Calculated properties

r2SCAN+D3(BJ)-ATM gives a sheet of ReW2S3Se3 (Cm) (1 layer) (remark: doubtful) a work function φ of 3.70 eV.
r2SCAN+D3(BJ) predicts that the (11-20) surface of intermetallic MgYAu2Zn2 (P-3m1) (6.7 Å film) has a work function φ of 4.19 eV.
HSE06 predicts that the (100) surface of intermetallic Ca2Al3 (Fdd2) (10.1 Å film) has a work function φ of 3.07 eV.
r2SCAN gives a (0001) film of intermetallic Pt3Zn2 (about 11 Å thick ({111} on the underlying cubic axes)) a work function φ of 5.11 eV.
WC predicts that the (101) surface of intermetallic CaCo2Sn2 (I4/mmm) (7.8 Å film) (remark: doubtful) has a work function φ of 3.90 eV.
PBEsol predicts that the (11-20) surface of NbTiCAs (P-6m2) (8.1 Å film) has a work function φ of 4.10 eV.
r2SCAN+D3(BJ)-ATM gives the (101) surface of intermetallic ZrTiPd (P4/mmm) (12.2 Å film) a work function φ of 3.19 eV.
TM gives the (110) surface of CuAuSn (F-43m) (8.6 Å film) (remark: doubtful) a work function φ of 4.52 eV.
HSE06 gives the (110) surface of RhZnSn (F-43m) (8.6 Å film) a work function φ of 4.37 eV.
HSE06 predicts that the (110) surface of intermetallic MgSc2Ir (P4/mmm) (4.4 Å film) has a work function φ of 3.42 eV.
HSE06 predicts that the (11-20) surface of Ni3C (P6322) (6.8 Å film) has a work function φ of 4.58 eV.
MS-PBEl gives the (110) surface of CsCl-type NpAs (9.7 Å film) a work function φ of 3.65 eV.
r2SCAN gives a (110) film of intermetallic Ag3Al7 (about 12 Å thick ({551} on the underlying cubic axes), with In for the outermost Al) a work function φ of 4.05 eV.
r2SCAN+rVV10 predicts that the (110) surface of intermetallic Rh5NiAl4 (P4/mmm) (8.4 Å film) has a work function φ of 4.87 eV.
GAM gives the (110) surface of intermetallic TiMnFeAl (F-43m) (4.1 Å film) (remark: doubtful) a work function φ of 4.05 eV.
AM05 predicts that the (11-20) surface of intermetallic CoPdNi4 (P3m1) (3.8 Å film) has a work function φ of 4.14 eV.
PBEsol predicts that the (110) surface of intermetallic Y3Sc7 (C2/m) (9.0 Å film) has a work function φ of 3.07 eV.
mBEEF gives the (10-11) surface of intermetallic La4ZnAl2 (R-3m) (4.5 Å film) a work function φ of 2.49 eV.
LDA gives the (101) surface of cobalt germanide CoGe2 (I4/mcm) (5.6 Å film) a work function φ of 4.83 eV.
r2SCAN gives the (110) surface of Ti3RuZn2 (P4/mmm) (10.9 Å film) a work function φ of 4.48 eV.
GAM predicts that the (001) surface of Y3Cu4Si2 (C2/m) (23.0 Å film) (remark: doubtful: the cells may differ in a second way, such as a distortion that only some of them made, so their differences needn't come from the stated change) has a work function φ of 2.96 eV.
r2SCAN gives the (001) surface of intermetallic Sr2Pt2Al3 (C2/m) (6.5 Å film) a work function φ of 3.56 eV.
vdW-DF2 gives the (100) surface of lanthanum zinc nickel germanide LaZnNiGe2 (I-4m2) (6.2 Å film) a work function φ of 4.22 eV.
BLYP predicts that the (110) surface of Y2CoZn (P4/mmm) (7.2 Å film) has a work function φ of 2.41 eV.